DFT results

EuZnAlP2 (space group P2_1/m) | PBE | net magnetic moment μ: 1.40 μB/atom
Fe2Co3Ni3 (space group P4mm), +1.5% biaxial strain parallel to (110) | PBEsol | net magnetic moment μ: 1.48 μB/atom
TlMnHf2F11 (space group C2/m) | PBE+U | net magnetic moment μ: 0.33 μB/atom
MnPtNi6 (space group P4/mmm), at the lattice parameters of MnFeNi6 | PBE | net magnetic moment μ: 0.76 μB/atom
EuAsP9 (space group Cmc2_1) | PBE+U | net magnetic moment μ: 0.64 μB/atom
MnAl2Te4 (space group Fmm2) | PBE | net magnetic moment μ: 0.00 μB/atom
CoZnO2 (space group Cm) | PBE | net magnetic moment μ: 0.00 μB/atom
Na2Ti2VO7 (space group P21/m) | r²SCAN | net magnetic moment μ: 0.08 μB/atom
Pt5Co3Al8 (space group Pmmm) | PBEsol | net magnetic moment μ: 0.15 μB/atom
CsTiICl2 (space group P4/mmm), uniaxial strain ∥ [100]: -1.5% | PBEsol | net magnetic moment μ: 0.40 μB/atom
YCrO3 (space group Pnma), -1.5% biaxial strain in the (001) plane | WC (remark: not the ground state) | net magnetic moment μ: 0.60 μB/atom
Ba2MnAlO5 (space group Imma) | PBE+U | net magnetic moment μ: 0.44 μB/atom